Computed values

We ran SevenNet-0+D3(BJ) (machine-learned potential) on tetragonal ZrBaN2 (space group I-42d, #122) and found that its lowest optical phonon at the zone centre (negative if imaginary) is 79.89 cm⁻¹.
When orthorhombic Al4NiPt2Cu (space group Cmmm, #65) is calculated with PET-OMat-S (machine-learned potential) (remark: doubtful: it relaxed to a cell whose proportions differ from the given one's by over 8%), the lowest optical phonon at the zone centre (negative if imaginary) is 55.17 cm⁻¹.
We ran r2SCAN on trigonal Al2In4PSb5 (space group P3m1, #156) and found that its lowest optical phonon at the zone centre (negative if imaginary) is 25.35 cm⁻¹.
We ran PBEsol on rhombohedral GaRuSr2 (space group R3m, #160) (at 4.5 GPa) and found that its lowest optical phonon at the zone centre (negative if imaginary) is 87.83 cm⁻¹.
We ran rVV10 on trigonal SnPb5S5Te (space group P3m1, #156) (-3% isotropic strain within the (11-20) plane) and found that its lowest optical phonon at the zone centre (negative if imaginary) is 22.47 cm⁻¹.
When rhombohedral AlB4P3As2 (space group R3m, #160) (at 1.5 GPa) is calculated with GFN1-xTB (tight binding), the lowest optical phonon at the zone centre (negative if imaginary) is 45.90 cm⁻¹.
We ran r2SCAN on karrooite (magnesium dititanate) (space group Cmcm, #63) and found that its lowest optical phonon at the zone centre (negative if imaginary) is 120.5 cm⁻¹, its mean lattice thermal conductivity at 300 K is 9.630 W/(m K) and its mean lattice thermal conductivity at 300 K with a single isotope of each element is 9.670 W/(m K).
We ran PBEsol on tetragonal MnCu2SiSe4 (space group I-42m, #121) and found that its lowest optical phonon at the zone centre (negative if imaginary) is 50.08 cm⁻¹.
We ran HSE06 on tetragonal InAgAuPd (space group I-4m2, #119) (-3.6% isotropic strain within the (100) plane) and found that its lowest optical phonon at the zone centre (negative if imaginary) is 99.97 cm⁻¹.
When tetragonal MgCaCs2As2 (space group P-4m2, #115) is calculated with r2SCAN, the lowest optical phonon at the zone centre (negative if imaginary) is 51.86 cm⁻¹, the mean lattice thermal conductivity at 300 K is 1.164 W/(m K), the lattice thermal conductivity across the c axis at 300 K is 1.428 W/(m K), the lattice thermal conductivity along the c axis at 300 K is 0.636 W/(m K) and the mean lattice thermal conductivity at 300 K with a single isotope of each element is 1.173 W/(m K).
We ran PET-OMat-S (machine-learned potential) on rhombohedral WNb2C2 (space group R3m, #160) and found that its lowest optical phonon at the zone centre (negative if imaginary) is 92.97 cm⁻¹.
We ran r2SCAN on orthorhombic CaFr2Te2 (space group Ibam, #72) and found that its lowest optical phonon at the zone centre (negative if imaginary) is 26.01 cm⁻¹, its mean electronic relative permittivity is 3.780 and its long-wavelength refractive index (mean over directions) is 1.944.
When rhombohedral Ni3PtO6 (space group R3, #146) (+2% isotropic strain within the (0001) plane) is calculated with r2SCAN, the lowest optical phonon at the zone centre (negative if imaginary) is 177.3 cm⁻¹.
We ran LDA on tetragonal germanium disulfide (space group I-42d, #122) (-1.5% isotropic strain within the (001) plane) (remark: doubtful: it relaxed to a cell whose proportions differ from the given one's by over 8%) and found that its lowest optical phonon at the zone centre (negative if imaginary) is 96.56 cm⁻¹.
We ran PBEsol on monoclinic Pb3Sn2Se6 (space group C2, #5) (constrained to the Sn2Ge3Se6 lattice) and found that its lowest optical phonon at the zone centre (negative if imaginary) is 38.37 cm⁻¹.
When orthorhombic ordered Ba0.5Ca0.5Mo2O4 (space group Amm2, #38) (uniaxial [001] strain of +1.2%) is calculated with PET-OMat-S (machine-learned potential) (remark: doubtful: it relaxed to a cell whose proportions differ from the given one's by over 8%), the lowest optical phonon at the zone centre (negative if imaginary) is 68.56 cm⁻¹.
We ran r2SCAN on rhombohedral Co3PtSr2 (space group R-3m, #166) and found that its lowest optical phonon at the zone centre (negative if imaginary) is 68.94 cm⁻¹.
We ran r2SCAN on hexagonal TlYSe2 (space group P63/mmc, #194) (+2% isotropic strain within the (0001) plane) and found that its lowest optical phonon at the zone centre (negative if imaginary) is 32.55 cm⁻¹, its mean electronic relative permittivity is 7.053, its long-wavelength refractive index (mean over directions) is 2.656 and its birefringence (extraordinary less ordinary index) is 0.101.
We ran MACE-MPA-0 (machine-learned potential) on rhombohedral Pb3Mg2S5 (space group R-3m, #166) (uniaxial [1-100] strain of +2%) and found that its lowest optical phonon at the zone centre (negative if imaginary) is 31.87 cm⁻¹.
When trigonal Zn2Co2Ge (space group P-3m1, #164) is calculated with SevenNet-0 (machine-learned potential), the lowest optical phonon at the zone centre (negative if imaginary) is 95.26 cm⁻¹.
We ran B1WC on TiNH (space group F-43m) (on the lattice of ZrNH) and found that its lowest optical phonon at the zone centre (negative if imaginary) is -315.9 cm⁻¹.
When monoclinic Al2GaB2N5 (space group Cm, #8) (shear strain of +3.6% between the [001] and [010] directions) is calculated with HSE06, the lowest optical phonon at the zone centre (negative if imaginary) is 182.3 cm⁻¹.
We ran PET-MAD-S 1.6 (machine-learned potential) on rhombohedral GaAuSrBa (space group R3m, #160) and found that its lowest optical phonon at the zone centre (negative if imaginary) is 56.50 cm⁻¹.
When orthorhombic WSnCu6Se4S4 (space group Imm2, #44) (+1.6% isotropic strain within the (010) plane) is calculated with r2SCAN, the lowest optical phonon at the zone centre (negative if imaginary) is 50.30 cm⁻¹.
We ran r2SCAN on monoclinic AgYO2 (space group C2/m, #12) and found that its lowest optical phonon at the zone centre (negative if imaginary) is 88.86 cm⁻¹, its mean electronic relative permittivity is 4.600 and its long-wavelength refractive index (mean over directions) is 2.145.
When trigonal Ga3Ir2 (space group P-3m1, #164) is calculated with r2SCAN, the lowest optical phonon at the zone centre (negative if imaginary) is 110.2 cm⁻¹.
When rhombohedral InCdAsS (space group R3m, #160) is calculated with r2SCAN, the lowest optical phonon at the zone centre (negative if imaginary) is 42.79 cm⁻¹.
We ran MACE-MPA-0 (machine-learned potential) on trigonal Zn3CdMg2Te6 (space group P3m1, #156) and found that its lowest optical phonon at the zone centre (negative if imaginary) is -35.93 cm⁻¹.
We ran HSE06 on rhombohedral Zr2NaAsTe2 (space group R-3m, #166) and found that its lowest optical phonon at the zone centre (negative if imaginary) is 77.38 cm⁻¹.
When monoclinic Nb2PdSe6 (space group C2/m, #12) is calculated with rVV10, the lowest optical phonon at the zone centre (negative if imaginary) is 57.81 cm⁻¹.
We ran PBEsol on ilmenite-type magnesium metasilicate (shear strain of +6.75% between the [11-20] and [0001] directions) and found that its lowest optical phonon at the zone centre (negative if imaginary) is 261.4 cm⁻¹.
When Nb2Ta (space group C2/m) (+1.5% uniaxial strain along [100]) is calculated with MACE-MPA-0 (machine-learned potential), the lowest optical phonon at the zone centre (negative if imaginary) is 136.3 cm⁻¹.